r2SCAN predicts that the (110) surface plane of tetragonal Co2ZnSi in #123 (15.2-Å-thick slab) has an E_vac − EF of 4.9 eV. PBEsol gives the F_O defect in monoclinic SrHOBr in #12 (site fraction 1/8) a lattice parameter a of 11.04 angstrom, a b lattice parameter of 4.300 angstrom, a unit-cell edge length c of 7.344 angstrom, a mean separation between the doped site and its nearest neighbour (NN) of 1.026 angstrom and a relative change in volume per atom of 2.889 %.